formula, space group, system, method, remark, principal ⁶⁹Ga hyperfine value (smallest in size) [MHz], principal ⁶⁹Ga hyperfine value (middle in size) [MHz], principal ⁶⁹Ga hyperfine value (largest in size) [MHz]
beta-Ga2O3, C2/m, "Nb on Ga's site, charge +1, spin 1/2, on the Ga site with 6 O at a mean 2.00 Å, about Cs symmetry, nucleus: Ga with 6 O at 1.92 to 2.08 Å, 3.12 Å from the atom with the most spin, mean of 2 alike", DFT-HSE06, the isotropic part lacks core polarization, 196, 197, 204
gallium nitride, -, "Sc_{Ga}-v_{N} pair, charge +2, spin 1/2, about Cs symmetry, nucleus: Ga with 3 N at 1.88 to 1.89 Å, 3.35 Å from the atom with the most spin", DFT-HSE06, the isotropic part lacks core polarization, -2.89, -58.9, -59.1